1. Mg3Hg [P63/mmc], r2SCAN structure: r²SCAN + Boltzmann transport with a constant mean free path (remark: not checked against measurements) transverse orbital magnetoresistance Δρ/ρ (averaged over three axes, with field times mean free path at 100 T nm) 1.7 %, transverse orbital magnetoresistance Δρ/ρ (averaged over three axes, with field times mean free path at 1000 T nm) 55 %, longitudinal orbital magnetoresistance Δρ/ρ (averaged over three axes, with field times mean free path at 100 T nm) 0.51 %, longitudinal orbital magnetoresistance Δρ/ρ (averaged over three axes, with field times mean free path at 1000 T nm) 11 %
2. scission of surface-bound CCHCHC(C)CHC into surface-bound CCHCHCCHC and a carbon adatom on Ru(0001): harmonic transition-state theory on rev-vdW-DF2 (remark: this method missed its lab check on barriers) log10 of the forward rate constant in s⁻¹ (200 °C) 3.0, log10 of the forward rate constant in s⁻¹ (300 °C) 4.8, log10 of the forward rate constant in s⁻¹ (400 °C) 6.1, log10 of the backward rate constant in s⁻¹ (300 °C, per site at unit coverages) 2.7
3. diamond (C), substitutional nickel dopant, q = -1, 2S = 3, no scattering by free electrons or holes: PBEsol (partly with r²SCAN force constants) + T-matrix and Boltzmann transport (remark: the same calculation in r2SCAN missed its lab check on dopants that give free carriers; leaves out scattering by the defect's spin or reorientation; from a small supercell, whose images affect the defect strongly) threshold defect concentration (lowering the lattice thermal conductivity at 300 K by 10%) 1.6e+18 cm⁻³, threshold defect concentration (lowering the lattice thermal conductivity at 300 K by 50%) 2.5e+19 cm⁻³
4. clean copper (111) surface, reaction SiH3(NSi2H6) → SiH2(NSi2H6)* + H*, supercell area of 0.88 nm²: optB88-vdW//r²SCAN+rVV10 (remark: r2SCAN+rVV10 missed its lab check on barriers) activation barrier (from the adsorbed state) 0.08 eV, transition-state energy (relative to the separated reactants) -0.22 eV
5. dissociation of adsorbed MoF6 into adsorbed MoF5 and F on B-precovered Mo(110) (23.2 B atoms per nm²), A = 1.12 nm²: r²SCAN+rVV10//rev-vdW-DF2 (remark: the same calculation in rev-vdW-DF2 missed its lab check on clean surfaces' barriers; a ligand has nearly left the adsorbed molecule; only an estimate, as no saddle converged) reverse activation barrier from the separately adsorbed products 1.84 eV
6. the gas-phase ion-pair formation e⁻ + ClF → Cl⁺ + F⁻ + e⁻: PBE0-D3(BJ)//ωB97X-D3(BJ) (remark: not checked against measurements) thermochemical threshold energy at 0 K 12.30 eV
7. anatase TiO2, (001) film at +0.5% biaxial strain, space group I41/amd: PBEsol (remark: not checked against measurements) lowest zone-center optical phonon (24-atom cell, no LO-TO splitting) 68 cm-1, highest zone-center optical phonon (24-atom cell, no LO-TO splitting) 798 cm-1
8. AlN, germanium replacing nitrogen, defect charge +2, electron spin 3/2, point symmetry close to C_3v: DD-PBE0 on HSE06 geometries net spin on all the Al atoms 0.66 electrons, net spin on all the Ge atoms 1.41 electrons, net spin on all the N atoms 0.93 electrons